Computed values

- regular C-C bond site near the 4H-SiC/SiO2 interface (polar (0001)/(000-1) faces, model 4), 1.1 Å into the 4H-SiC from interface 1, the Si face, (0001), of 4H-SiC against SiO2, total charge +1, reaction: among the atoms of C-H-C, a step that breaks C-H and forms C-C and O-H: r2SCAN + transition-state theory with a kT/h prefactor (remark: one path at one site in one model; a more direct path may be much lower; not checked against measurements) common logarithm of the forward rate coefficient in s⁻¹, with zero-point correction, at 125 °C -3.5, common logarithm of the forward rate coefficient in s⁻¹, with zero-point correction, at 400 °C 3.4
- threefold-coordinated Si atom with one dangling bond and three Si neighbours, near the interface between SiO2 and Si(001), 0.7 Å into the Si from interface 2, total charge 0, reaction: Si-F + H2O → Si-OH + HF: HSE06 + transition-state theory with a kT/h prefactor (remark: one path at one site in one model; not checked against measurements) common logarithm of the forward rate coefficient in s⁻¹, with zero-point correction, at 125 °C -0.4, common logarithm of the forward rate coefficient in s⁻¹, with zero-point correction, at 400 °C 5.3, log10 of the ZPE-corrected reverse rate constant in s⁻¹ at 125 °C 2.1, log10 of the ZPE-corrected reverse rate constant in s⁻¹ at 400 °C 6.8
- unbroken Si–Si bond near the interface of SiO2 with relaxed Si0.25Ge0.75(001), 0.7 Å into the Si0.25Ge0.75 from interface 2, total charge 0, reaction: Si-Si + HF → Si-F + H-Si: RPBE + transition-state theory with a kT/h prefactor (remark: one path at one site in one model; an end point may not be fully relaxed; not checked against measurements) common logarithm of the forward rate coefficient in s⁻¹, with zero-point correction, at 125 °C -5.5, common logarithm of the forward rate coefficient in s⁻¹, with zero-point correction, at 400 °C 2.3, log10 of the ZPE-corrected reverse rate constant in s⁻¹ at 125 °C -5.2, log10 of the ZPE-corrected reverse rate constant in s⁻¹ at 400 °C 2.4
- O-vacancy defect near the HfO2(100) (orthorhombic)/SiO2 (amorphous) interface, 1.8 Å into the orthorhombic HfO2 from interface 1, total charge 0, reaction: the O vacancy + H2 → 2 H on its cations: HSE06 + transition-state theory with a kT/h prefactor (remark: one path at one site in one model; an end point may not be fully relaxed; more than one step, with one saddle converged; not checked against measurements) common logarithm of the forward rate coefficient in s⁻¹, with zero-point correction, at 125 °C 6.8, common logarithm of the forward rate coefficient in s⁻¹, with zero-point correction, at 400 °C 9.5
- a Ga dangling bond (backed by three N) near the interface of SiO2 on the polar faces of GaN, 0.7 Å into the GaN from interface 1, the Ga face, (0001), of GaN against SiO2, total charge 0, reaction: Ga-Cl + H2O → Ga-OH + HCl: r2SCAN+rVV10 + transition-state theory with a kT/h prefactor (remark: one path at one site in one model; not checked against measurements) common logarithm of the forward rate coefficient in s⁻¹, with zero-point correction, at 125 °C -11.6, common logarithm of the forward rate coefficient in s⁻¹, with zero-point correction, at 400 °C -1.4, log10 of the ZPE-corrected reverse rate constant in s⁻¹ at 125 °C 7.9, log10 of the ZPE-corrected reverse rate constant in s⁻¹ at 400 °C 10.2
- regular Ge-O bond near the Al2O3/Ge(001) interface, 0.1 Å into the amorphous Al2O3 from interface 1, the upper (001) face of Ge against Al2O3, total charge 0, reaction: Ge-O + H2 → Ge-H + H-O: r2SCAN + transition-state theory with a kT/h prefactor (remark: one path at one site in one model; not checked against measurements) common logarithm of the forward rate coefficient in s⁻¹, with zero-point correction, at 125 °C 3.3, common logarithm of the forward rate coefficient in s⁻¹, with zero-point correction, at 400 °C 7.5, log10 of the ZPE-corrected reverse rate constant in s⁻¹ at 125 °C 6.9, log10 of the ZPE-corrected reverse rate constant in s⁻¹ at 400 °C 9.6
- SiO2/Si0.75Ge0.25(110) strained to Si, Si dangling bond (backed by three Si, a centre of the Pb family) near the interface, 0.9 Å into the Si0.75Ge0.25 from interface 1, total charge 0, reaction: Si-H → bare Si + H in a nearby bond: HISS + transition-state theory with a kT/h prefactor (remark: one path at one site in one model; the same calculation in HSE06 missed its lab check) common logarithm of the forward rate coefficient in s⁻¹, with zero-point correction, at 125 °C -23.7, common logarithm of the forward rate coefficient in s⁻¹, with zero-point correction, at 400 °C -8.5, log10 of the ZPE-corrected reverse rate constant in s⁻¹ at 125 °C 1.8, log10 of the ZPE-corrected reverse rate constant in s⁻¹ at 400 °C 6.5
- SiO2/Si0.5Ge0.5(001) strained to Si, Si dangling bond (backed by two Si and one Ge, a centre of the Pb family) near the interface, 0.9 Å into the Si0.5Ge0.5 from interface 1, total charge 0, reaction: Si-H → bare Si + H on a nearby anion: HISS + transition-state theory with a kT/h prefactor (remark: one path at one site in one model; the same calculation in HSE06 missed its lab check) common logarithm of the forward rate coefficient in s⁻¹, with zero-point correction, at 125 °C -15.7, common logarithm of the forward rate coefficient in s⁻¹, with zero-point correction, at 400 °C -3.8
- vacant O site near the interface of La-doped HfO2/SiO2 on Si(001), 1.0 Å into the amorphous HfO2 from interface 2, the first interface of SiO2 with HfO2, total charge 0, reaction: the O vacancy + H2 → 2 H on its cations: r2SCAN + transition-state theory with a kT/h prefactor (remark: one path at one site in one model; not checked against measurements) common logarithm of the forward rate coefficient in s⁻¹, with zero-point correction, at 125 °C 8.5, common logarithm of the forward rate coefficient in s⁻¹, with zero-point correction, at 400 °C 10.5, log10 of the ZPE-corrected reverse rate constant in s⁻¹ at 125 °C 0.5, log10 of the ZPE-corrected reverse rate constant in s⁻¹ at 400 °C 5.8
- oxygen vacancy near the a-Al2O3/β-Ga2O3(-201) interface, 0.8 Å into the β-Ga2O3 from interface 2, total charge +1, reaction: H in the O vacancy → the vacancy + H on a nearby anion: HISS + transition-state theory with a kT/h prefactor (remark: one path at one site in one model; not checked against measurements) common logarithm of the forward rate coefficient in s⁻¹, with zero-point correction, at 125 °C -13.4, common logarithm of the forward rate coefficient in s⁻¹, with zero-point correction, at 400 °C -2.4, log10 of the ZPE-corrected reverse rate constant in s⁻¹ at 125 °C -3.9, log10 of the ZPE-corrected reverse rate constant in s⁻¹ at 400 °C 3.2
- an O vacancy near the interface of Al2O3 on cation-terminated In0.5Ga0.5As(001), 2.0 Å into the amorphous Al2O3 from interface 1, the upper cation-terminated (001) face of In0.5Ga0.5As against Al2O3, total charge 0, reaction: the O vacancy + H2 → 2 H on its cations: RPBE + transition-state theory with a kT/h prefactor (remark: one path at one site in one model; not checked against measurements) common logarithm of the forward rate coefficient in s⁻¹, with zero-point correction, at 125 °C 4.0, common logarithm of the forward rate coefficient in s⁻¹, with zero-point correction, at 400 °C 7.9, log10 of the ZPE-corrected reverse rate constant in s⁻¹ at 125 °C -4.5, log10 of the ZPE-corrected reverse rate constant in s⁻¹ at 400 °C 2.8
- V_O near the a-SiO2/a-InGaZnO4 interface, model 2, 0.5 Å into the amorphous InGaZnO4 from interface 2, total charge 0, reaction: the O vacancy + H2 → 2 H on its cations: HSE06 + transition-state theory with a kT/h prefactor (remark: one path at one site in one model; not checked against measurements) common logarithm of the forward rate coefficient in s⁻¹, with zero-point correction, at 125 °C -2.0, common logarithm of the forward rate coefficient in s⁻¹, with zero-point correction, at 400 °C 4.3, log10 of the ZPE-corrected reverse rate constant in s⁻¹ at 125 °C -13.5, log10 of the ZPE-corrected reverse rate constant in s⁻¹ at 400 °C -2.5
- intact O site in the near-interface region of amorphous Al2O3 on SnO(001), 6.0 Å into the amorphous Al2O3 from interface 1, total charge +1, reaction: O-H → H on another O, sought towards the channel's middle: HSE06+D3(BJ) + transition-state theory with a kT/h prefactor (remark: one path at one site in one model; not checked against measurements) common logarithm of the forward rate coefficient in s⁻¹, with zero-point correction, at 125 °C 6.6, common logarithm of the forward rate coefficient in s⁻¹, with zero-point correction, at 400 °C 9.4
- oxygen vacancy near the a-SiO2/β-Ga2O3(-201) interface, 2.9 Å into the β-Ga2O3 from interface 1, total charge 0, reaction: the O vacancy + H2 → 2 H on its cations: RPBE + transition-state theory with a kT/h prefactor (remark: one path at one site in one model; not checked against measurements) common logarithm of the forward rate coefficient in s⁻¹, with zero-point correction, at 125 °C 7.6, common logarithm of the forward rate coefficient in s⁻¹, with zero-point correction, at 400 °C 10.0, log10 of the ZPE-corrected reverse rate constant in s⁻¹ at 125 °C 0.2, log10 of the ZPE-corrected reverse rate constant in s⁻¹ at 400 °C 5.6
- near-interface Ga dangling bond backed by three N, SiO2 on the polar faces of Al0.25Ga0.75N, 0.6 Å into the Al0.25Ga0.75N from interface 1, the metal face, (0001), of Al0.25Ga0.75N against SiO2, total charge 0, reaction: Ga• + H2O → Ga-OH + H: r2SCAN + transition-state theory with a kT/h prefactor (remark: one path at one site in one model; the released atom ends up bonded, not free; more than one step, with one saddle converged; not checked against measurements) common logarithm of the forward rate coefficient in s⁻¹, with zero-point correction, at 125 °C -5.3, common logarithm of the forward rate coefficient in s⁻¹, with zero-point correction, at 400 °C 2.4
- near-interface As-Ga3 dangling bond for HfO2 on GaAs(110), 1.2 Å into the GaAs from interface 2, the lower (110) face of GaAs against HfO2, total charge 0, reaction: As• + NH3 → As-NH2 + H: r2SCAN + transition-state theory with a kT/h prefactor (remark: one path at one site in one model; the released atom ends up bonded, not free; more than one step, with one saddle converged; not checked against measurements) common logarithm of the forward rate coefficient in s⁻¹, with zero-point correction, at 125 °C -13.7, common logarithm of the forward rate coefficient in s⁻¹, with zero-point correction, at 400 °C -2.6
- near-interface V_N in a pseudomorphic Al0.5Ga0.5N/GaN(0001) heterostructure, 1.6 Å into the GaN from interface 1, the Ga face, (0001), of GaN against Al0.5Ga0.5N, total charge +2, reaction: H in the N vacancy → the vacancy + H on a nearby anion: HISS + transition-state theory with a kT/h prefactor (remark: one path at one site in one model; not checked against measurements) common logarithm of the forward rate coefficient in s⁻¹, with zero-point correction, at 125 °C -20.3, common logarithm of the forward rate coefficient in s⁻¹, with zero-point correction, at 400 °C -6.5, log10 of the ZPE-corrected reverse rate constant in s⁻¹ at 125 °C 1.1, log10 of the ZPE-corrected reverse rate constant in s⁻¹ at 400 °C 6.2
- triply O-backbonded Ge dangling bond near the interface of nitrogen-incorporated GeO2 on Ge(001), 5.1 Å into the amorphous GeO2 from interface 1, total charge 0, reaction: Ge• + HCl → Ge-Cl + H: RPBE + transition-state theory with a kT/h prefactor (remark: one path at one site in one model; the released atom ends up bonded, not free; not checked against measurements) common logarithm of the forward rate coefficient in s⁻¹, with zero-point correction, at 125 °C 2.4, common logarithm of the forward rate coefficient in s⁻¹, with zero-point correction, at 400 °C 6.9, log10 of the ZPE-corrected reverse rate constant in s⁻¹ at 125 °C 1.0, log10 of the ZPE-corrected reverse rate constant in s⁻¹ at 400 °C 6.1
- Ga DB backed by three N atoms near the Al0.25Ga0.75N(0001)/Al2O3 interface, 0.9 Å into the Al0.25Ga0.75N from interface 1, the Ga face, (0001), of Al0.25Ga0.75N against Al2O3, total charge 0, reaction: among the atoms of Ga-F + H2O, a step that breaks Ga-F, O-Al, Al-F and O-H and forms O-H, Al-O and Al-F: r2SCAN + transition-state theory with a kT/h prefactor (remark: one path at one site in one model; a more direct path may be much lower; the reactants have a lower arrangement; not checked against measurements) common logarithm of the forward rate coefficient in s⁻¹, with zero-point correction, at 125 °C 2.7, common logarithm of the forward rate coefficient in s⁻¹, with zero-point correction, at 400 °C 7.1
- host Si-O bond close to the interface of an amorphous La2O3 film on amorphous SiO2, 2.7 Å into the amorphous SiO2 from interface 1, total charge 0, reaction: Si-O + NH3 → Si-NH2 + H-O: RPBE + transition-state theory with a kT/h prefactor (remark: one path at one site in one model; not checked against measurements) common logarithm of the forward rate coefficient in s⁻¹, with zero-point correction, at 125 °C -17.9, common logarithm of the forward rate coefficient in s⁻¹, with zero-point correction, at 400 °C -5.1, log10 of the ZPE-corrected reverse rate constant in s⁻¹ at 125 °C -20.9, log10 of the ZPE-corrected reverse rate constant in s⁻¹ at 400 °C -6.9
- regular Hf–O bond, near-interface, HfO2 on Si(001), 1.7 Å into the amorphous HfO2 from interface 1, the upper (001) face of Si against HfO2, total charge 0, reaction: among the atoms of Hf-O + H2O, a step that breaks Si-O, Hf-O and O-H and forms Si-O, Si-O and O-H: HISS + transition-state theory with a kT/h prefactor (remark: one path at one site in one model; a more direct path may be much lower; more than one step, with one saddle converged; not checked against measurements) common logarithm of the forward rate coefficient in s⁻¹, with zero-point correction, at 125 °C -7.2, common logarithm of the forward rate coefficient in s⁻¹, with zero-point correction, at 400 °C 1.2